{"formula": "4H-SiC", "case": "Os-on-Si substitution (OsSi), 4H polytype, charge +1, spin 1/2, on the quasi-cubic site of Si, about Cs symmetry, nucleus: Si with 4 C at 1.88 to 1.90 Å, 3.15 Å from the atom with the most spin", "xc": "PBEsol on HSE06 geometries", "remark": "the isotropic part lacks core polarization", "²⁹Si isotropic hyperfine coupling constant [MHz]": 3.20, "b(²⁹Si) (A∥ = a + 2b) [MHz]": -0.27}